Simulation summary

formula & case & functional & remark & absolute gallium-71 quadrupolar coupling C_Q averaged over all gallium atoms [MHz] & mean gallium-71 quadrupolar coupling magnitude C_Q for the 31 atoms with 4 oxygen nearest neighbours [MHz] & mean gallium-71 quadrupolar coupling magnitude C_Q for the 15 atoms with 5 oxygen nearest neighbours [MHz] \\
\hline
amorphous indium gallium oxide with an atomic In:Ga ratio of 1:2 & 48 Ga atoms, quenched structure 8, no defects & DFT (r2SCAN) & such values missed their lab check; a learned potential made the glass & 16.9 & 16.1 & 18.8 \\